DFT results

- AlN(10-10) fully covered with Al–NH2 and N–H groups (one adsorbate per top-layer Al or N), band of the rock of CH3 bonded to Si (mixed with the antisymmetric Si-C stretch of CH3 bonded to Si; the 3rd highest in wavenumber of 3 such; one mode per cell) at the reacting site after the step N-H* + SiMe3(NMe2) → N-SiMe3* + HNMe2, in-plane cell area of 0.9 nm²: rev-vdW-DF2 (remark: not checked against measurements; the product may have lower forms) IR band intensity per simulation cell (electric field along the surface normal) 0.1 km/mol
- HfO2 (amorphous, surface OH: 6.7 nm⁻²), band of the symmetric C-H stretch of CH3 bonded to Si (3 modes per cell) at the reacting site after the step O-H* + SiMe3(NMe2) → O-SiMe3* + HNMe2, in-plane cell area of 1.2 nm²: r2SCAN+rVV10 (remark: not checked against measurements; one small patch, and a learned potential made the glass; the product may have lower forms) IR band intensity per simulation cell (electric field along the surface normal) 3.2 km/mol
- a-Si3N4 with NH2 and NH surface densities of 4.3 and 4.3 nm⁻², band of the symmetric N-H stretch of hydrogen-bonded NH2 bonded to Si (one mode per cell) at the reacting site after the step N-H* + HfCl4 → N-HfCl3* + HCl, in-plane cell area of 1.2 nm²: GGA-PBEsol (remark: not checked against measurements; one small patch, and a learned potential made the glass; the product may have lower forms) IR band intensity per simulation cell (electric field along the surface normal) 40 km/mol
- (2×1)-reconstructed Si(100) surface with each dimer capped by one NH2 and one H and all NH2 on the same side of the row, band of the rock of NH2 bonded to Si (4 modes per cell) at the reacting site before the step N-H* + HfCl4 → N-HfCl3* + HCl, in-plane cell area of 1.2 nm²: rev-vdW-DF2 (remark: not checked against measurements) IR band intensity per simulation cell (electric field along the surface normal) 0.1 km/mol
- (101) facet of SiO2 (α-cristobalite) terminated by NH2 at an areal density of 4.9 nm⁻², band of the torsion of CH3 bonded to N (mixed with the Hf-N stretch of N bonded to two C and Hf; one mode per cell) at the reacting site after the step N-H* + Hf(NEtMe)4 → N-Hf(NEtMe)3* + HNEtMe, in-plane cell area of 1.6 nm²: r2SCAN+rVV10 (remark: not checked against measurements; one of several forms of this termination; the product may have lower forms) IR band intensity per simulation cell (electric field along the surface normal) 1.9 km/mol
- pristine Mo(110), band of the wag of H bonded to Mo and Si (one mode per cell) at the reacting site after the step SiH4 → SiH3* + H*, in-plane cell area of 1.1 nm²: r2SCAN+rVV10 (remark: not checked against measurements; the product may have lower forms) IR band intensity per simulation cell (electric field along the surface normal) 0.0 km/mol
- pristine Ir(111), band of the antisymmetric deformation of CH3 bonded to Ir (mixed with the antisymmetric deformation of CH3 bonded to Pt; 2 modes per cell) at the reacting site after the step Pt(MeCp)Me3 → Pt(MeCp)Me2* + Me*, in-plane cell area of 1.0 nm²: rev-vdW-DF2 (remark: not checked against measurements; other bonds also changed, which the equation doesn't show; the product may have lower forms) IR band intensity per simulation cell (electric field along the surface normal) 0.8 km/mol
- hydroxylated α-Al2O3(0001) (15.3 bridging OH/nm²), band of the bend of OH bonded to two Al (mixed with the rock of CH3 bonded to Si; the 3rd highest in wavenumber of 3 such; 3 modes per cell) at the reacting site before the step O-SiMe3* + AlMe3 → O-AlMe2* + SiMe4 (earlier: SiMe3(NMe2) binds at O-H and loses NMe2 as HNMe2), in-plane cell area of 1.4 nm²: GGA-PBEsol (remark: not checked against measurements) IR band intensity per simulation cell (electric field along the surface normal) 32 km/mol
- hydroxylated bixbyite Y2O3(111), with 3.1 bridging OH per nm², band of the Si-O stretch of O bonded to Si and two Y (one mode per cell) at the reacting site after the step O-H* + SiMe3(NMe2) → O-SiMe3* + HNMe2, 1.9 nm² cell: GGA-PBEsol (remark: not checked against measurements; the product may have lower forms) IR band intensity per simulation cell (electric field along the surface normal) 160 km/mol
- GaN(10-10) fully covered with Ga–NH2 and N–H groups (one adsorbate per top-layer Ga or N), band of the symmetric N-H stretch of weakly hydrogen-bonded NH2 bonded to Ga and Hf (one mode per cell) at the reacting site after the step N-H* + HfCl4 → N-HfCl3* + HCl, in-plane cell area of 1.0 nm²: GGA-PBEsol (remark: not checked against measurements; the product may have lower forms) IR band intensity per simulation cell (electric field along the surface normal) 1.2 km/mol
- InGaZnO4 (amorphous, surface OH: 6.9 nm⁻²), band of the O-H stretch of hydrogen-bonded OH bonded to Ga and In (one mode per cell) at the reacting site after the step O-SiH3* + H2O → O-SiH2(OH)* + H2 (earlier: SiH3(NiPr2) binds at O-H and loses NiPr2 as HNiPr2), in-plane cell area of 1.2 nm²: GGA-PBEsol (remark: not checked against measurements; one small patch, and a learned potential made the glass; the product may have lower forms) IR band intensity per simulation cell (electric field along the surface normal) 15 km/mol
- clean Ge(001)-(2×1) surface, band of the Ge-H stretch of GeH bonded to three Ge (one mode per cell) at the reacting site after the step SiH2Cl2(g) → SiHCl2* + H* (at the two atoms of one dimer (bare Ge and bare Ge)), in-plane cell area of 2.6 nm²: GGA-PBEsol (remark: not checked against measurements; the product may have lower forms; rough, from few k-points) IR band intensity per simulation cell (sum over both field directions parallel to the surface) 7.5 km/mol
- bare Si0.5Ge0.5(001)-2×1, band of the antisymmetric deformation of SiH3 bonded to Si (2 modes per cell) at the reacting site after the step SiH4(g) → SiH3* + H* (at the two atoms of one dimer (bare Si and bare Si)), in-plane cell area of 2.5 nm²: r2SCAN+rVV10 (remark: not checked against measurements; the product may have lower forms) IR band intensity per simulation cell (electric field along the surface normal) 3.6 km/mol
- TiN(111), with a full layer of O in the places of the next N, and H on one O in three, band of the O-H stretch of hydrogen-bonded OH bonded to three Ti (the lower in wavenumber of 2 such; one mode per cell) at the reacting site after the step O-H* + MoO2Cl2 → O-MoO2Cl* + HCl, 0.9 nm² cell: GGA-PBEsol (remark: not checked against measurements; an idealized termination; the product may have lower forms) IR band intensity per simulation cell (electric field along the surface normal) 8.6 km/mol
- ZrO2(001) (monoclinic, hydroxylated, 7.5 bridging OH/nm²), band of the antisymmetric deformation of CH3 bonded to Si (6 modes per cell) at the reacting site after the step O-H* + SiMe3(NMe2) → O-SiMe3* + HNMe2, in-plane cell area of 1.1 nm²: GGA-PBEsol (remark: not checked against measurements; the product may have lower forms) IR band intensity per simulation cell (electric field along the surface normal) 8.3 km/mol
- pristine Ru(0001), band of the skeletal bend at C bonded to O and W (mixed with the skeletal bend at W bonded to four C and four Ru; the higher in wavenumber of 2 such; 2 modes per cell) at the reacting site after the step W(CO)5* → W(CO)4* + CO* (earlier: W(CO)6 dissociates at its bond to CO), in-plane cell area of 1.0 nm²: r2SCAN+rVV10 (remark: not checked against measurements; the product may have lower forms) IR band intensity per simulation cell (electric field along the surface normal) 2.4 km/mol
- hydroxylated wurtzite ZnO(0001), with 5.6 bridging OH per nm², band of the O-H stretch of weakly hydrogen-bonded OH bonded to three Zn (one mode per cell) at the reacting site after the step O-H* + MoO2Cl2 → O-MoO2Cl* + HCl, 1.1 nm² cell: r2SCAN+rVV10 (remark: not checked against measurements; the slab has an unscreened polarization field; the product may have lower forms) IR band intensity per simulation cell (electric field along the surface normal) 11 km/mol